DFT results

Formula  Space group  Functional  Result  expt.
CuMnPu2O8  Cmmm, #65  r2SCAN meta-GGA  minimum Mn–O interatomic distance 1.84 angstrom; minimum Cu–O interatomic distance 1.87 angstrom; minimum Pu–O interatomic distance 1.97 angstrom  -
ScMo13P9  P-6m2, #187  r2SCAN meta-GGA  formation energy -0.62 eV per atom  -
LaYCrN4  P2_1/m, #11  r2SCAN meta-GGA  average La Bader charge 2.01 e; average Y Bader charge 2.05 e; average Cr Bader charge 1.73 e; average N Bader charge -1.45 e  -
LaC2AtO6  C2/c, #15  r2SCAN shifted to the HSE06 gap  static index of refraction (electronic only) 1.87; optical dielectric constant 3.48; index of refraction at 589 nm 1.91; birefringence in the long-wavelength limit 0.260; birefringence at 589 nm 0.292; Abbe number 29  -
K2Cu(CO3)(PO4)  P-1, #2  r2SCAN meta-GGA  average atomic basin volume of potassium from Bader analysis 19.3 Å³; average atomic basin volume of copper from Bader analysis 10.2 Å³; average atomic basin volume of carbon from Bader analysis 3.4 Å³; average atomic basin volume of phosphorus from Bader analysis 2.9 Å³; average atomic basin volume of oxygen from Bader analysis 16.4 Å³  -
VMoB3  Cmcm, #63  r2SCAN meta-GGA  ε2^inter(0.5 eV) 94; ε2^inter(0.75 eV) 69; ε2^inter(1 eV) 55; ε2^inter(1.25 eV) 39; ε2^inter(1.5 eV) 31; ε2^inter(2 eV) 22  -
HfS2 (hafnium disulfide)  R-3m, #166  r2SCAN+rVV10 shifted to the HSE06 gap  n⊥c (λ = 589 nm) 3.21; c-axis refractive index at 589 nm 2.70  HfS2 (P-3m1): refractive index = 2.49
Zr4Fe4Si7  I4/mmm  r2SCAN meta-GGA  modulus of rigidity 116 GPa; elastic modulus (E) 280 GPa; Poisson's ratio ν 0.21; density 6.06 g/cc; bulk modulus 158 GPa; universal anisotropy 0.12  -
CaAu2GaAl  P4/nmm  r2SCAN meta-GGA  minimum Au–Al interatomic distance 2.48 angstrom; minimum Au–Ga interatomic distance 2.62 angstrom; minimum Ca–Au interatomic distance 3.31 angstrom  -
BaYAgTe3  C2/m, #12  HSE06 hybrid DFT  computed minimum direct band gap 1.32 eV; computed fundamental gap including spin–orbit effects 1.00 eV; computed min. direct gap (incl. SOC) 1.25 eV  -
Hf4NiPt  I422, #97  r2SCAN meta-GGA  elastic stiffness constant C11 201 GPa; elastic stiffness constant C12 174 GPa; elastic stiffness constant C13 100 GPa; elastic stiffness constant C33 217 GPa; elastic stiffness constant C44 20.8 GPa; elastic stiffness constant C66 7.7 GPa  -
RbPrHP3O10  P-1  r2SCAN shifted to the HSE06 gap  n (λ = 589 nm, E at 53° to b) 1.60; RI at 589 nm (vibration direction 23° from a) 1.61; n (λ = 589 nm, E at 37° to b) 1.62  -
Sr2AlPaO6  P2_1/c, #14  HSE06 hybrid DFT  computed VBM–CBM gap 5.37 eV  -
Rb2NaCaCl5  Cmcm, #63  r2SCAN+rVV10 shifted to the HSE06 gap  static index of refraction (electronic only) 1.62; optical dielectric constant 2.63; index of refraction at 589 nm 1.64; birefringence in the long-wavelength limit 0.013; birefringence at 589 nm 0.014; Abbe number 48  -
Pt15AlSn4  P4/mmm, #123  r2SCAN meta-GGA  unscreened Drude ħω_p 2.01 eV; lowest of the three principal unscreened plasma energies 1.15 eV; lowest bulk plasmon energy 22.52 eV; absorptance averaged over the solar spectrum in the opaque limit 42 %; daylight transmittance of a 10 nm film 10 %; spectral width of the hyperbolic regime 0.00 eV  -
YCuSn  P6_3/mmc, #194  r2SCAN meta-GGA  DOS at the Fermi level (SOC included) 0.28 per eV per atom  -
M-type GdTaO4  C2/c  r2SCAN meta-GGA  maximum spin moment within an atomic sphere 6.87 μB  -
NbPd12Ga3  P4/mmm, #123  r2SCAN meta-GGA  ε2^inter(0.5 eV) 47; ε2^inter(0.75 eV) 39; ε2^inter(1 eV) 35; ε2^inter(1.25 eV) 37; ε2^inter(1.5 eV) 39; ε2^inter(2 eV) 36  -
Y5ScAg6  Cmmm, #65  r2SCAN meta-GGA  average imaginary part of the interband relative permittivity (800–2500 nm) 28  -
MnPaO5  C2/c, #15  r2SCAN meta-GGA  plasma energy ħω_p 1.37 eV; RMS Fermi velocity 1.31 ×10⁵ m/s; electrical resistivity times electron MFP 38.1 ×10⁻¹⁶ Ω m²; minimum plasma energy ħω_p 0.86 eV; max. plasma freq. 1.71 eV; product of resistivity and electron mean free path along the most favourable axis 28.3 ×10⁻¹⁶ Ω m²  -
C11H17Br2N3Zn  P-1, #2  r2SCAN+rVV10  mean atomic volume 10.0 A^3/atom  -
C20H24N2  P-1  r2SCAN+rVV10  E above hull 134 meV atom⁻¹; atomization energy per atom 4.83 eV per atom; density 1.21 g/cc  -
LiTl2SbO6  R3, #146  r2SCAN shifted to the HSE06 gap  computed absorption onset energy minus bandgap 0.61 eV; threshold energy for direct absorption of 10 per micrometer 3.14 eV; linear absorption coefficient (direct transitions, 589 nm) 0.13 per μm; ideal PCE at 0.5 μm absorber thickness (direct transitions only) 11.0 %  -
LaMgFeSnO6  Pc, #7  r2SCAN+U  electron effective mass m* along a direction tilted 21° from the reciprocal axis a* 20 m_e  -
SrMgPt2Ga2  P-3m1  r2SCAN meta-GGA  color coordinate L* 84; a* value -10; b* (CIELAB color) 17; CIELAB chroma C* 20  -
K3O(NO2)  I4cm, #108  r2SCAN shifted to the HSE06 gap  static index of refraction (electronic only) 1.90; optical dielectric constant 3.62; index of refraction at 589 nm 1.30; birefringence in the long-wavelength limit 0.027; birefringence at 589 nm 0.314; threshold energy for direct absorption of 1 per micrometer 1.39 eV  -
Au5Sn  Cmmm, #65  r2SCAN meta-GGA  volume-normalised absorption cross-section of a small spherical particle in water over 400–700 nm 22 μm²/μm³; volume-normalised absorption cross-section of a small spherical particle in water over 700–1350 nm 2.6 μm²/μm³  -
LaCu3  Pmmn, #59  r2SCAN meta-GGA  formation energy -0.12 eV per atom  -
CaVBr4  C2/m, #12  r2SCAN+U+rVV10  minimum V–Br interatomic distance 2.66 angstrom; minimum Ca–Br interatomic distance 2.85 angstrom  -
CaPt5Sb2  Immm  r2SCAN meta-GGA  ρ × λ (worst axis) 15.7 ×10⁻¹⁶ Ω m²  -
C6H8Cl2N2O2Zn  Pc, #7  r2SCAN+rVV10  E above hull 198 meV atom⁻¹; atomization energy per atom 4.50 eV per atom; density 1.92 g/cc  -
Ba2NdPaAs4  P2/m  r2SCAN+rVV10  hole effective mass at 12° from [101] 0.21 m_e; effective mass of holes in the b direction 0.41 m_e; hole effective mass at 9° from [10−1] 0.84 m_e  -